Task: estimate the HSE result for the (010) surface of Zn2HgSSe2 (Imm2) (d_slab = 8.1 Å).
Answer: electron affinity 4.01 eV

Q: What does r²SCAN give for a neutral vacancy on the Cd sublattice in pyrite-type CdO2 (simulation box of 24 atoms)?
A: The mean outward shift of the defect site's first shell of neighbours is 0.136 Å and the largest shift of a host atom is 0.137 Å.

Task: estimate the optB86b-vdW result for Cu2Ta3 (I4/mmm).
Answer: density of states within about 0.4 eV of the Fermi level 0.564 states/eV per atom

Task: estimate the HISS result for the (10-10) surface of Sn4CuAuCo2 (P-3m1) (d_slab = 10.5 Å).
Answer: density of states within about 0.2 eV of the Fermi level 0.469 states/eV per atom

Q: What does PET-MAD-S 1.6 (machine-learned potential) give for a neutral Pd-on-Bi antisite defect in PdBi2 (Fm-3m) (Pd-rich limit, 24-atom supercell)?
A: The defect formation energy is -0.18 eV.

Q: What does r²SCAN give for In3AsSb2 (Cm)?
A: The lattice constant a is 6.105 Å, the lattice constant b is 5.918 Å and the lattice constant c is 18.03 Å.

Q: What does r2SCAN+SOC give for a neutral vacancy on the Al sublattice in AlY4Se2 (P21/m) (28-site supercell, all Δμ = 0 relative to the elemental phases) (remark: doubtful: it includes the strain energy of another functional's geometry)?
A: The defect formation energy is 1.83 eV.

Task: estimate the r²SCAN result for Hf substituting for Mo in γ-MoC (P-6m2) (1 in 18) (remark: doubtful).
Answer: substitution energy 0.48 eV

Task: estimate the r²SCAN result for TaPd6Te (P4/mmm).
Answer: lattice constant a 3.969 Å and lattice constant c 8.204 Å

Q: What does GGA-PBEsol give for the (001) surface of CaMgAuAl (C2/m) (15.1 Å film)?
A: The surface energy is 1.01 J/m².

Q: What does GGA-PBEsol give for the (101) surface of PtTe (P42/mmc) (d_slab = 3.4 Å)?
A: The work function is 5.62 eV.

Task: estimate the GGA-PBEsol result for a Ga-on-Si substitution in Ge5Si (P-6m2) (1-in-8 replacement).
Answer: calculated gap between filled and empty levels 0.000 eV

Q: What does LDA give for Mo4Nb4O19N (I4mm)?
A: The density of states within about 0.4 eV of the Fermi level is 0.269 states/eV per atom.

Q: What does EAM (force field) give for Al12Co2Ni (C2/m) (remark: doubtful: it relaxed to a cell whose proportions differ from the given one's by over 8%)?
A: The transverse speed of sound in a polycrystal is 3.337 km/s and the elastic Debye temperature is 450.9 K.

Q: What does HSE06+D3 give for ZrF4 (Ccce)?
A: The calculated band gap is 7.89 eV.

Task: estimate the r²SCAN result for the (100) surface of AlW (P4/nmm) (d_slab = 13.0 Å).
Answer: surface energy 2.91 J/m²